Simulation summary

GGA-PBEsol run on Sc2SrO4 (space group No. 40) finished: lowest optical phonon at the zone centre (negative if imaginary) = -51.88 cm⁻¹, mean electronic relative permittivity = 3.521, long-wavelength refractive index (mean over directions) = 1.876
PET-MAD-S 1.6 (machine-learned potential) run on L12 CdPt3, (001) in-plane biaxial strain of +1.6% finished: lowest optical phonon at the zone centre (negative if imaginary) = 98.42 cm⁻¹
PET-OMat-S (machine-learned potential) run on AlCr2Mo (space group No. 225) finished: lowest optical phonon at the zone centre (negative if imaginary) = 203.8 cm⁻¹
GGA-PBEsol run on AgCuBeGeS4 (space group No. 82), lattice fixed to that of BeCuAgGeSe4 finished: lowest optical phonon at the zone centre (negative if imaginary) = 62.13 cm⁻¹